tetragonal AlKSiS4 [#82]
functional: DFT-PBE
energy of formation: -1.01 eV per atom

orthorhombic BrCl2I [#39]
functional: r2SCAN+D3
energy of formation: -0.13 eV per atom

Cs2InBr5 [Cmcm]
functional: r2SCAN+rVV10
energy of formation: -1.58 eV per atom

hexagonal Pt3Ba2 [#194]
functional: r2SCAN+rVV10
energy of formation: -0.75 eV per atom